SnInPt(331) in F-43m was studied in r²SCAN, where its surface energy σ equals 0.89 J m⁻².

Neutral V_Sr in Y2SrGe4O12 in P4/nbm was studied in r²SCAN, where its net magnetic moment of the vacancy supercell relative to the pristine supercell equals 2 μ_B.